{"compound": "Pd4YCa3", "space_group": "#123", "method": "DFT (r2SCAN)", "CIELAB lightness L*": 83, "a* (CIELAB colour)": 1, "yellowness (b*)": 17, "CIELAB chroma": 17}
{"compound": "Ga2Au2Sr", "space_group": "#139", "method": "DFT (r2SCAN)", "CIELAB lightness L*": 86, "a* (CIELAB colour)": 0.00, "yellowness (b*)": 3, "CIELAB chroma": 3}